{"compound": "LuMgPt2", "space_group": "Fm-3m", "method": "r²SCAN", "ΔHf [eV atom⁻¹]": -1.1}
{"compound": "ThTaN3", "space_group": "Pm-3m", "method": "GGA-PBE", "ΔHf [eV atom⁻¹]": -1.2}
{"compound": "tetragonal EuBi2", "space_group": "I4_1/amd", "method": "r²SCAN", "ΔHf [eV atom⁻¹]": -0.7}
{"compound": "monoclinic V2O5", "space_group": "Cc", "system": "without spin polarization", "method": "r²SCAN", "ΔHf [eV atom⁻¹]": -2.4, "lab value": "V2O5 (Pmmn): formation enthalpy = -373 kcal/mol, or -2.31 eV/atom (298 K)"}
{"compound": "hexagonal CdTiTeO6", "space_group": "P6_322", "method": "r²SCAN", "ΔHf [eV atom⁻¹]": -1.9}
{"compound": "orthorhombic Rb2SrBr2Cl2", "space_group": "I2_12_12_1", "system": "without spin polarization", "method": "r2SCAN+rVV10", "ΔHf [eV atom⁻¹]": -2.3}
{"compound": "cubic Cs2BiGaBr6", "space_group": "Fm-3m", "method": "rev-vdW-DF2", "ΔHf [eV atom⁻¹]": -1.2}
{"compound": "orthorhombic CPNBr2", "space_group": "Pnma", "method": "r2SCAN+D4", "ΔHf [eV atom⁻¹]": 0.1}
{"compound": "NaMn2Cl6", "space_group": "C2/m", "method": "r2SCAN+U", "ΔHf [eV atom⁻¹]": -1.6}
{"compound": "triclinic Mg2Hf5O12", "space_group": "P-1", "method": "r²SCAN", "ΔHf [eV atom⁻¹]": -3.6}
{"compound": "Cu2CrO5", "space_group": "I41/a", "method": "r²SCAN", "ΔHf [eV atom⁻¹]": -1.2}
{"compound": "tetragonal AlPS4", "space_group": "P-42c", "method": "r2SCAN+rVV10", "ΔHf [eV atom⁻¹]": -0.7}
{"compound": "Cs6Fe4O9", "space_group": "R-3", "method": "r2SCAN+rVV10", "ΔHf [eV atom⁻¹]": -1.7}
{"compound": "tetragonal Co2I3Cl", "space_group": "P4_2nm", "method": "r2SCAN+rVV10", "ΔHf [eV atom⁻¹]": -0.4}
{"compound": "ScRu2Al", "space_group": "Fm-3m", "method": "GGA-PBE", "ΔHf [eV atom⁻¹]": -0.5}
{"compound": "TiSCl", "space_group": "I-4m2", "method": "r²SCAN", "ΔHf [eV atom⁻¹]": -1.7}
{"compound": "tetragonal Ti3SbH2", "space_group": "P4_2/mmc", "method": "GGA-PBE", "ΔHf [eV atom⁻¹]": -0.5}
{"compound": "hexagonal CsTlAlF5", "space_group": "P-6m2", "method": "r²SCAN", "ΔHf [eV atom⁻¹]": -3.2}
{"compound": "Ba4Ca2Bi3", "space_group": "I4/mmm", "method": "r²SCAN", "ΔHf [eV atom⁻¹]": -1.0}
{"compound": "trigonal Tl2Lu2CdTe5", "space_group": "P3m1", "method": "HSE", "ΔHf [eV atom⁻¹]": -1.0}
{"compound": "BaCaPb", "space_group": "P-62m", "method": "r²SCAN", "ΔHf [eV atom⁻¹]": -0.7}
{"compound": "rhombohedral Co2S3", "space_group": "R-3c", "method": "r2SCAN+rVV10", "ΔHf [eV atom⁻¹]": -0.5, "lab value": "Co2S3 (phase not stated): formation enthalpy = -51 kcal/mol, or -0.442 eV/atom (298 K)"}
{"compound": "MnSeO4", "space_group": "Cmcm", "method": "r2SCAN+rVV10", "ΔHf [eV atom⁻¹]": -1.2}
{"compound": "tetragonal LaNd3Ge2S2", "space_group": "I4/mmm", "method": "r2SCAN+rVV10", "ΔHf [eV atom⁻¹]": -1.7}